Simulation summary

A neutral vacant Mn site in intermetallic MnCo2Ga4 (P4/mmm, no. 123) (supercell of 28 atoms) was studied in DFT-r2SCAN (remark: doubtful), where its mean outward shift of the defect site's first shell of neighbours equals -0.074 Å and its largest shift of a host atom equals 0.144 Å.
S-site As in CuAlSSe (Cc, no. 9) (site fraction 1/10) was studied in r2SCAN+D3(BJ)-ATM, where its substitution energy equals 2.30 eV.